Calculated properties

AsPTe3 [C2/m, #12] by vdW-DF3-opt1 (remark: doubtful: the cell and its end members may not have kept one structure) => mixing energy relative to As2Te3 and P2Te3 in the R-3m structure 6.591 meV atom⁻¹